Simulation summary

ScIn<sub>2</sub>AlN<sub>4</sub> (R-3m), +2.4% biaxial strain in the (0001) plane | GGA-PBEsol | strain normal to the (0001) plane: -1.147 %
MgInGaO<sub>4</sub> (R3m), -1% biaxial strain in the (0001) plane | r²SCAN | strain normal to the (0001) plane: 0.947 %